First-principles data

crystal	space group	system	functional	remark	result
cubic AlGeLi	F-43m, no. 216	native Li interstitial	r2SCAN with HSE06 band edges	-	transition level ε(0/+) measured from the VBM 0.40 eV; transition level ε(0/+) measured down from the CBM 0.01 eV
1T-HfS2	-	substitutional Al impurity at the Hf site	DD-RSH-CAM	further charges may be stable	transition level ε(−/+) measured from the VBM 0.38 eV; transition level ε(−/+) measured down from the CBM 1.70 eV